formula	space group	functional	result
NbMo₂Pt	Ama2, no. 40	r2SCAN meta-GGA	ρ_calc 12.38 g/cc; nearest-neighbor distance averaged over all atoms 2.586 angstrom; unit cell dimension a 5.024 angstrom; lattice parameter b 7.161 angstrom; c lattice constant 7.154 angstrom; average nearest-neighbor distance at the 14-coordinate Nb site 2.939 angstrom
Ti₂BP	P6₃/mmc, no. 194	r2SCAN meta-GGA	ρ_calc 4.239 g/cc; nearest-neighbor distance averaged over all atoms 2.330 angstrom; unit cell dimension a 3.282 angstrom; c lattice constant 11.55 angstrom; average nearest-neighbor distance at the 6-coordinate Ti site 2.387 angstrom
Mg4RhCd	P4/mmm	r2SCAN meta-GGA	ρ_calc 4.574 g/cc; nearest-neighbor distance averaged over all atoms 2.843 angstrom; unit cell dimension a 3.265 angstrom; c lattice constant 10.64 angstrom; average nearest-neighbor distance at the 8-coordinate Cd site 2.996 angstrom
HfMoB₄	P6/mmm, no. 191	r2SCAN meta-GGA	ρ_calc 9.487 g/cc; nearest-neighbor distance averaged over all atoms 2.010 angstrom; unit cell dimension a 3.104 angstrom; c lattice constant 6.663 angstrom; average nearest-neighbor distance at the 12-coordinate Mo site 2.418 angstrom